First-principles data

intact Hf–O bond close to the interface between amorphous HfO₂ and the amorphous SiO₂ beneath it (model 2), 0.9 Å into the amorphous HfO2 from interface 1, total charge 0, reaction: Hf-O + H2O → Hf-OH + H-O by HISS (remark: one path at one site in one model; the bonds that change differ from those named; an end point may not be fully relaxed; not checked against measurements) → reaction energy (final less initial state) -0.21 eV